Simulation summary

With DFT (r2SCAN), we obtain for Ti2NbMo2 (R-3m, No. 166) (remark: the magnetic order is undecided) a maximum local magnetic moment of 0.13 μ_B, a volume magnetization μ0M of 0.05 T, an absolute spin polarisation at the Fermi level of 2 % and an energetic preference for ferromagnetism over the lowest-lying alternative ordering of 1 meV per magnetic atom.